Calculated properties

baddeleyite (zirconium dioxide), La dopant on a Zr site adjacent to a N dopant on an O site, charge +3, spin 1/2, on the O site with 3 Zr at a mean 2.09 Å, about C1 symmetry, nucleus: Zr with 7 O at 2.04 to 2.44 Å, 3.41 Å from the atom with the most spin by PBEsol on HSE06 geometries → quadrupole interaction constant eQV_zz/h for zirconium-91 -41.8 MHz, integrated spin magnetization in the atom's Voronoi volume 0.011 electrons